TiGe (P2$_{1}$3)
functional: r2SCAN+rVV10
net moment: 0.0 μB per atom

Sc$_{2}$Ni$_{3}$Ge$_{5}$ (Ibam)
functional: r2SCAN meta-GGA
net moment: 0.0 μB per atom

Zr$_{3}$O (R32)
functional: DFT-LDA
net moment: 0.0 μB per atom

CaGa2O4 (P21)
functional: r2SCAN meta-GGA
net moment: 0.0 μB per atom

NbGe (P2$_{1}$3)
functional: r2SCAN meta-GGA
net moment: 0.0 μB per atom

Zn$_{6}$VO$_{4}$(PO$_{4}$)$_{3}$ (P1)
functional: HSE06 hybrid DFT
net moment: 0.0 μB per atom

Pt5GaP (P4/mmm)
functional: r2SCAN meta-GGA
net moment: 0.0 μB per atom

Rb2ZnGeTe4 (I-42m)
functional: HSE06+D3
net moment: 0.0 μB per atom